calcium titanium chromium oxide Ca2TiCrO6 in P4/mmm, #123 by GGA-PBEsol => density of states within about 0.2 eV of the Fermi level 0.262 states/eV per atom, spin polarisation near the Fermi level 99.73 %, largest spin moment on one atom 1.778 μB